DFT results

At the PBEsol+SOC level, tetragonal AgCu2GaO4 (I-42m) shows a net magnetic moment μ of 0.24 μ_B/atom.